* the reaction CH3CH2C(O)CHCHCHCH* → CH3CH2C(O)CHCHCCH* + H* on Mo(110): rev-vdW-DF2 (remark: not checked against measurements) Δ_rE for separately adsorbed species -0.67 eV
* wurtzite GaN, gallium-on-nitrogen antisite defect, charge +2, spin 1, about C3v symmetry, nucleus: N with 4 Ga at 1.91 to 1.96 Å, 3.28 Å from the atom with the most spin, mean of 6 alike: DD-PBE0 on HSE06 geometries ¹⁴N isotropic hyperfine coupling constant 7.19 MHz, axial part b of the ¹⁴N hyperfine interaction (A∥ = a_iso + 2b) 1.98 MHz, ¹⁴N quadrupole coupling constant e²qQ/h 0.51 MHz, atomic spin population (Voronoi partitioning) 0.076 electrons
* LuNi4B in P6/mmm, r2SCAN structure: LAK + Boltzmann transport with a constant mean free path (remark: the same calculation in r2SCAN missed its lab check; a component's sign depends on the scattering that is assumed; so anisotropic that a polycrystal's value can lie far from the mean) ordinary low-field Hall coefficient R_H for B ∥ a at 295 K (negative for electrons) -0.307 ×10⁻¹⁰ m³/C, normal Hall coefficient at 295 K in a weak magnetic field parallel to c (negative for n-type conduction) 1.55 ×10⁻¹⁰ m³/C, ordinary Hall coefficient R_0 in the weak-field limit at 295 K, averaged over directions (negative for electron-like carriers) 0.313 ×10⁻¹⁰ m³/C
* BPSG dielectric containing three boron and two phosphorus atoms per 14 silicon atoms (represented by Si28B6P4O75), reaction P-O + HF → P-F + H-O of one molecule with one P-O bond, at one 1.57 Å bond picked for a low transition state and for a low product, with the attacked P bonded to 4 O, and the leaving O to 1 P and 1 Si at an angle of 151° to the bond: PBE0-D3(BJ) on r2SCAN+rVV10 geometries (remark: not checked against measurements; the glass is a bond-switching model) energy of the molecular precursor state relative to the gas-phase molecule plus the empty glass -0.60 eV
* hydrogenated amorphous silicon, with 10% H (modelled as H12Si108), one triplet O2 molecule, at one cell's bottleneck, centred 1.32 Å from the nearest atom of the undisturbed glass, closest contact O to H 2.11 Å: rev-vdW-DF2 on r2SCAN+rVV10 geometries (remark: not checked against measurements; a learned potential made the glass; the search can miss sites where the gas takes an electron or reacts; for the intact gas, which may also react with the glass; the gas reacts beyond the saddle; another electronic state may be lower) energy barrier for permeation from the gas phase to the highest saddle point on the most favourable path through the glass 1.07 eV, migration barrier from the lowest-energy site to the highest saddle point on the most favorable path through the glass 1.16 eV
* isolated neutral Mg–In atom pair, lowest-energy electronic solution found, vs. two non-interacting atoms: scalar-relativistic PBE0 (remark: not checked against measurements) interatomic potential energy U(r) at r = 1.8 Å 5.574 eV, interatomic potential energy U(r) at r = 2 Å 2.774 eV, interatomic potential energy U(r) at r = 2.2 Å 1.135 eV, interatomic potential energy U(r) at r = 2.4 Å 0.251 eV, interatomic potential energy U(r) at r = 2.6 Å -0.190 eV, interatomic potential energy U(r) at r = 2.8 Å -0.378 eV
* methylated amorphous SiO2 (a model of SiOCH), with 2.8 Si-CH3 and 1.4 OH per nm², butyltrihydroxysilane adsorbed, 1.45 nm² cell: transition-state theory on ωB97M-V//r2SCAN+rVV10 (remark: not checked against measurements; one patch of a glass that a learned potential made; the slab may have a lower form) Arrhenius parameter E_a of molecular desorption at 250 °C 1.06 eV, 150 °C rate constant for desorption as the intact molecule, as log10(k/s⁻¹) 7.1, 250 °C rate constant for desorption as the intact molecule, as log10(k/s⁻¹) 9.6, 350 °C rate constant for desorption as the intact molecule, as log10(k/s⁻¹) 11.2, 450 °C rate constant for desorption as the intact molecule, as log10(k/s⁻¹) 12.4
* electron-induced ion-pair dissociation of gaseous CF3SF5 into F⁻ and a weakly bound SF4CF3⁺ complex, parent molecule: trifluoromethylsulfur pentafluoride: PBE0-D3(BJ)//ωB97X-D3(BJ) (remark: not checked against measurements) thermochemical threshold at 0 K 7.80 eV
* SiHF3 adsorbed on Si/Ti-terminated C54-TiSi2(131) (axes a < b < c): rev-vdW-DF2 (remark: this method missed its lab check; some starts fell apart, so it may be short-lived) chemisorption or physisorption energy (negative if bound) -1.27 eV, formation energy E_f with respect to gaseous HF, SiH4 and H2 -5.18 eV
* splitting of surface-bound CH2CHC into surface-bound CHCHC and one hydrogen adatom on the molybdenum/silicon-terminated (110) face of tetragonal MoSi2: optB88-vdW//rev-vdW-DF2 (remark: the same calculation in rev-vdW-DF2 missed its lab check) barrier height from the adsorbed reactant to the transition state 1.15 eV
* amorphous indium gallium zinc oxide with an atomic ratio of In:Ga:Zn = 2:2:1, O atom (of a hydroxyl; neighbours Ga at 1.83 Å (which has 4 O), In at 2.16 Å (6 O); H at 1.004 Å; 1.0 Å from the defect) at interstitial H (charge +1; as a hydroxyl; nearest metals Ga at 2.3 Å, Ga at 2.5 Å, Ga at 2.6 Å, In at 2.7 Å and In at 3.5 Å), convolved with a 1 eV broadening function, energies calibrated on the observed peak of ZnO: r2SCAN with half a core hole (remark: not checked against measurements; a learned potential made the glass; includes a lasting rearrangement of the glass) maximum cross-section σ_max of the 1st of 4 O K-edge absorption peaks 0.72 Mb, O K-edge XAS peak cross-section (peak 2 of 4) 1.17 Mb, O K-edge XANES peak cross-section (peak 3 of 4) 1.39 Mb, absolute height of the 4th of 4 oxygen K-edge XAS peaks 0.57 Mb
* Si-Si oxidation step for Si in HF/H2O2/H2O solution (cluster model: Si(SiH3)F2-SiH3), 3 more explicit waters, c(etchant) = 1 mol/L, etchant preassembled, oxidation in multiple steps: ωB97M-V/C-PCM//B3LYP-D4 (remark: this method missed its lab check; in ωB97M-V/SMD it lies below a neighboring minimum, so is no barrier from that side) Gibbs energy of activation for TS1 measured from the separated reactants (Si-O formation and H transfer, 25 °C) 44.4 kJ mol⁻¹
* gas-phase dissociative electron attachment e⁻ + SiMe2(NH2) → SiMe2⁻ + NH2: ωB97M-V//ωB97X-D3(BJ) (remark: not checked against measurements) thermochemical threshold at 0 K 3.00 eV
* an O vacancy in a stack of amorphous Al2O3 between TaN(001) electrodes with 4.8 more O per nm², 5.7 Å from the electrode's outer plane at interface 2, in the amorphous Al2O3, at a site bonded to 3 Al, 8.0×10¹³ per cm²: LAK (remark: one site in one model) stable charge state for E_F at the electrode Fermi level 0.00 e
* β-Si3N4(0001) with 6.0 NH2 and 6.0 NH per nm², etch step (*N)2(*NH)Si(NH2) + HF(g) + NH3(g) → (*N)2(*NH)SiF + NH3(g) + NH3(g) (HF replacing NH2, with NH3 as the proton's relay), 1.50 nm² cell: rev-vdW-DF2//r2SCAN+rVV10 (remark: not checked against measurements) pre-reaction coadsorption energy of both molecules, negative when bound -1.16 eV, reaction energy at infinite separation of both reactants and products -0.95 eV
* bare Ru(0001) slab, tetrakis(ethylmethylamido)hafnium adsorbed on a full inhibitor layer of butylphosphonic acid (bound by BuPO3H2 → PC4H10O3* + ½ H2; 5.7 per nm²), A = 1.57 nm², P = 10 Pa: transition-state theory on r2SCAN+rVV10 (remark: not checked against measurements; the reference layer relaxed to a lower form; with estimated vibrations) log10 of the equilibrium fractional coverage by the intact molecule at 250 °C, ignoring reactions -9.9